{"formula": "KAu2PO4", "sg": "I-42m", "xc": "r²SCAN", "unit-cell edge length a [Å]": 5.932, "c [Å]": 6.596, "theoretical density [g/cc]": 7.554, "average nearest-neighbour interatomic distance [Å]": 1.907}